Calculated properties

Q: What does DFT (r2SCAN) give for a monoclinic Sr2AlGeRu2O10(11-1) slab (#13)?
A: The E_surf is 1.2 J/m².

Q: What does PBEsol+DMFT at 600 K with a fixed double counting, paramagnetic give for monoclinic TiNb5C4 (#12)?
A: The DMFT gap in the paramagnetic phase is 0.0 eV, the correlation-induced mass enhancement calculated with DMFT is 1.09, the Sommerfeld parameter γ per f.u. in dynamical mean-field theory (DMFT) is 12.2 mJ/(mol K²), the largest instantaneous local magnetic moment along one axis from DMFT is 1.69 Bohr magnetons and the maximum single-axis long-lived local moment of the paramagnetic phase from DMFT is 0.08 Bohr magnetons.

Task: estimate the r2SCAN with independent particles and G0W0's gap, at long wavelengths result for orthorhombic Ga3AlN4 (#31) (gap: G0W0, wavelength: 589, thickness: 500).
Answer: zero-frequency IPA refractive index n(0) 2.13 and independent-particle birefringence Δn in the long-wavelength limit 0.024

Task: estimate the DFT (r2SCAN) result for orthorhombic LaTiAg6 (#25).
Answer: ΔHf -0.1 eV/atom

Task: estimate the r2SCAN+rVV10 result for SiAsSe (P2/m).
Answer: ΔHf -0.3 eV/atom

Q: What does DFT (r2SCAN) give for tetragonal BaMnNi3ZnGaGeAs (#129)?
A: The rigidity modulus is 23 GPa and the Young's modulus is 63 GPa.

Task: estimate the PBEsol+DMFT at 600 K with a fixed double counting result for tetragonal Fe3Co4Al (#127) (double counting: fixed, kelvin: 600).
Answer: relative DMFT spectral weight of the magnetic ions at the poorer gap edge (taken as 0 for no gap or a gap set by a wide band) 0.00 %

Task: estimate the the RPA on formation and cohesion (on r2SCAN's orbitals) result for tetragonal CaBr2F8 (#124).
Answer: random-phase-approximation (RPA) formation energy -1.70 eV/atom and atomisation energy per atom within the random phase approximation (RPA) 2.58 eV/atom

Q: What does DFT (r2SCAN) give for Cu3GeO5 (P-1)?
A: The magnetic moment per atom is 0.0 μB per atom.

Q: What does r2SCAN+rVV10 give for tetragonal Al2BiP (#122)?
A: The atomic volume is 25 Å3/atom.

Q: What does DFT (r2SCAN) give for orthorhombic Sr18Ni6O29 (#47)?
A: The crystallographic density Dx is 5.36 g cm⁻³, the energy relative to the most stable decomposition products is 31 meV/atom, the cohesive energy is 5.09 eV/atom and the D(EF) is 0.14 per eV per atom.

Task: estimate the DFT (r2SCAN) result for orthorhombic NbAuSn2 (#74).
Answer: magnetic moment per atom 0.0 μB per atom

Q: What does DFT (r2SCAN) give for tetragonal AuGaSiF6 (#113)?
A: The ΔHf is -2.7 eV/atom.

Task: estimate the DFT (r2SCAN) result for monoclinic zinc thioaluminate (#9).
Answer: crystallographic density Dx 2.66 g cm⁻³ and cohesive energy 4.02 eV/atom
Measurements on ZnAl2S4 (wurtzite, P63mc) find a density of 2.65 g/cm³ (experimental density).

Q: What does DFT (r2SCAN) give for a cubic Na7LiCa8As8(331) slab (#216) (remark: may be polar)?
A: The E_surf is 0.6 J/m².

Q: What does r2SCAN+rVV10 give for triclinic IrMoO5 (#2)?
A: The atomic volume is 11 Å3/atom.